When V_Se in the near-interface region of amorphous Al₂O₃ on a WSe₂ monolayer (1.6 Å into the monolayer WSe2 from interface 1) is calculated with r2SCAN+rVV10 (remark: one site in one model; includes a wider rearrangement of the stack; the same calculation in HSE06 missed its lab check), the (0/-1) charge transition level above the VBM of monolayer WSe₂ is 1.07 eV.